First-principles data

We ran r²SCAN+rVV10 on a neutral C atom on P's site in clean GaP (110) (1.25 nm² supercell) and found that its Bader partial charge on carbon in the outermost atomic layer is -1.21 e, its Bader atomic charge of C in layer 2 is -1.46 e, its Bader charge of the C atom in the third atomic layer is -1.45 e, its net Bader charge on the C atom, fourth atomic layer is -1.45 e and its Bader charge of C in the fifth subsurface layer is -1.45 e.